First-principles data

the gas-phase dissociative electron attachment e⁻ + SiH2(thf) → SiH2⁻ + THF, thf: tetrahydrofuran
functional: B2GP-PLYP-D3(BJ)//ωB97X-D3(BJ)
remark: not checked against measurements
thermodynamic threshold energy at 0 K: -0.06 eV

gas-phase dissociative ionization e⁻ + Al(vinyl) → Al⁺ + C2H3 + 2 e⁻
functional: CCSD(T)//ωB97X-D3(BJ)
remark: not checked against measurements
thermodynamic threshold energy at 0 K: 9.39 eV

gas-phase dissociative ionization e⁻ + YCl2(NEtMe) → YCl(NEtMe)⁺ (rearranged) + Cl + 2 e⁻
functional: B2GP-PLYP-D3(BJ)//ωB97X-D3(BJ)
remark: not checked against measurements
thermodynamic threshold energy at 0 K: 10.92 eV

gas-phase dissociative ionization e⁻ + SnCl4(thf) → SnCl4 + THF⁺ + 2 e⁻, thf: tetrahydrofuran
functional: PBE0-D3(BJ)//ωB97X-D3(BJ)
remark: not checked against measurements
thermodynamic threshold energy at 0 K: 9.56 eV

the gas-phase dissociative ionization e⁻ + SiHMe2Cl → SiHMeCl⁺ + CH3 + 2 e⁻
functional: PBE0-D3(BJ)//ωB97X-D3(BJ)
remark: not checked against measurements
thermodynamic threshold energy at 0 K: 11.09 eV

the gas-phase dissociative ionization e⁻ + SO2Br2 → SO2Br⁺ (rearranged) + Br + 2 e⁻
functional: CCSD(T)//ωB97X-D3(BJ)
remark: not checked against measurements
thermodynamic threshold energy at 0 K: 11.47 eV

gas-phase ion-pair formation e⁻ + RuCp(dmpd) → Ru(dmpd)⁺ + Cp⁻ + e⁻, dmpd: 2,4-dimethylpentadienyl
functional: PBE0-D3(BJ)//ωB97X-D3(BJ)
remark: not checked against measurements
thermodynamic threshold energy at 0 K: 9.07 eV

the gas-phase dissociative electron attachment e⁻ + Sn(tBu)(NMe2)3 → Sn(tBu)(NMe2)2⁻ + NMe2
functional: PBE0-D3(BJ)//ωB97X-D3(BJ)
remark: not checked against measurements
thermodynamic threshold energy at 0 K: 0.40 eV

Cl⁻ formation from gaseous ZnHCl by electron-induced ion-pair dissociation, leaving ZnH⁺
functional: B2GP-PLYP-D3(BJ)//ωB97X-D3(BJ)
remark: not checked against measurements
thermodynamic threshold energy at 0 K: 8.93 eV

gas-phase dissociative electron attachment e⁻ + Ta(NEt)F3 → TaF3⁻ + NEt
functional: PBE0-D3(BJ)//ωB97X-D3(BJ)
remark: not checked against measurements
thermodynamic threshold energy at 0 K: 5.05 eV

gas-phase reaction e + IrClBr3 → IrBr3 + Cl⁺ + 2e
functional: B2GP-PLYP-D3(BJ)//ωB97X-D3(BJ)
remark: not checked against measurements; a ground state's spin is unsure
thermodynamic threshold energy at 0 K: 15.29 eV

gas-phase dissociative ionization e⁻ + Zr(iPr)Cl3 → ZrCl3⁺ + iPr + 2 e⁻
functional: r²SCAN-D4//ωB97X-D3(BJ)
remark: not checked against measurements
thermodynamic threshold energy at 0 K: 10.26 eV

F⁻ formation from gaseous TiHF by electron-induced ion-pair dissociation, leaving TiH⁺
functional: CCSD(T)//ωB97X-D3(BJ)
remark: not checked against measurements
thermodynamic threshold energy at 0 K: 9.71 eV

gas-phase reaction e + AlH2Br → AlHBr + H⁺ + 2e
functional: ωB97M-V//ωB97X-D3(BJ)
remark: not checked against measurements
thermodynamic threshold energy at 0 K: 17.03 eV

dissociative electron attachment to gas-phase CoO(OH)2 forming OH⁻ and CoO(OH)
functional: B2GP-PLYP-D3(BJ)//ωB97X-D3(BJ)
remark: not checked against measurements; the double hybrid and the other functionals disagree
thermodynamic threshold energy at 0 K: -0.41 eV

ion-pair production in the gas phase (e + SnH3(CF3) → SnH3⁺ + CF3⁻ + e)
functional: ωB97M-V//ωB97X-D3(BJ)
remark: not checked against measurements
thermodynamic threshold energy at 0 K: 8.62 eV

F atom elimination from SbF2 upon gas-phase electron capture to leave the SbF⁻ anion
functional: CCSD(T)//ωB97X-D3(BJ)
remark: not checked against measurements
thermodynamic threshold energy at 0 K: 3.24 eV

the gas-phase dissociative ionization e⁻ + AlCl2(dmae) → AlCl(dmae) + Cl⁺ + 2 e⁻, dmae: 2-dimethylaminoethoxo
functional: PBE0-D3(BJ)//ωB97X-D3(BJ)
remark: not checked against measurements
thermodynamic threshold energy at 0 K: 18.25 eV

the gas-phase dissociative ionization e⁻ + CuCp(py) → Cu(py)⁺ + Cp + 2 e⁻, py: pyridine
functional: ωB97M-V//ωB97X-D3(BJ)
remark: not checked against measurements
thermodynamic threshold energy at 0 K: 8.64 eV

H atom elimination from ZrH2Cl2 upon gas-phase electron capture to leave the ZrHCl2⁻ anion
functional: ωB97M-V//ωB97X-D3(BJ)
remark: not checked against measurements; a ground state's spin is unsure
thermodynamic threshold energy at 0 K: 1.69 eV

gas-phase dissociative ionization e⁻ + InF3(PMe3) → InF2(PMe3) + F⁺ + 2 e⁻
functional: ωB97M-V//ωB97X-D3(BJ)
remark: not checked against measurements
thermodynamic threshold energy at 0 K: 22.27 eV

gas-phase dissociative ionization e⁻ + TMDSO → CH3SiH(O)CH3 + SiHMe2⁺ + 2 e⁻, parent molecule: 1,1,3,3-tetramethyldisiloxane
functional: B2GP-PLYP-D3(BJ)//ωB97X-D3(BJ)
remark: not checked against measurements
thermodynamic threshold energy at 0 K: 12.45 eV

reaction RuF(CO)2(g) + e⁻ → Ru(CO)2⁺(g) + F(g) + 2e⁻
functional: CCSD(T)//ωB97X-D3(BJ)
remark: not checked against measurements
thermodynamic threshold energy at 0 K: 12.34 eV

reaction SnFBr2(g) + e⁻ → SnBr2⁺(g) + F(g) + 2e⁻
functional: PBE0-D3(BJ)//ωB97X-D3(BJ)
remark: not checked against measurements
thermodynamic threshold energy at 0 K: 12.33 eV

the gas-phase dissociative electron attachment e⁻ + Ta(SH) → Ta + SH⁻
functional: CCSD(T)//ωB97X-D3(BJ)
remark: not checked against measurements; a ground state's spin is unsure; an atom's spin-orbit lowering may be too small
thermodynamic threshold energy at 0 K: 0.98 eV

dissociative electron attachment to gas-phase SnCl(NH2)3 forming NH2⁻ and SnCl(NH2)2
functional: ωB97M-V//ωB97X-D3(BJ)
remark: not checked against measurements
thermodynamic threshold energy at 0 K: 2.43 eV

the gas-phase dissociative ionization e⁻ + ZnH → Zn⁺ + H + 2 e⁻
functional: ωB97M-V//ωB97X-D3(BJ)
remark: not checked against measurements
thermodynamic threshold energy at 0 K: 10.33 eV

gas-phase dissociative electron attachment e⁻ + ZnCl(OMe) → Zn(OMe) + Cl⁻
functional: r²SCAN-D4//ωB97X-D3(BJ)
remark: not checked against measurements
thermodynamic threshold energy at 0 K: 0.84 eV

the gas-phase dissociative ionization e⁻ + SiF2(OSiH3) → SiF(OSiH3) + F⁺ + 2 e⁻
functional: ωB97M-V//ωB97X-D3(BJ)
remark: not checked against measurements
thermodynamic threshold energy at 0 K: 21.78 eV

gas-phase dissociative electron attachment e⁻ + GaH3(NMe3) → GaH2(NMe3)⁻ + H
functional: CCSD(T)//ωB97X-D3(BJ)
remark: not checked against measurements
thermodynamic threshold energy at 0 K: 3.11 eV

gas-phase dissociative electron attachment e⁻ + AlMe2(OSiMe3) → AlMe(OSiMe3) + CH3⁻
functional: ωB97M-V//ωB97X-D3(BJ)
remark: not checked against measurements
thermodynamic threshold energy at 0 K: 3.58 eV

gas-phase dissociative ionization e⁻ + SiHMe → SiH + CH3⁺ + 2 e⁻
functional: ωB97M-V//ωB97X-D3(BJ)
remark: not checked against measurements
thermodynamic threshold energy at 0 K: 12.93 eV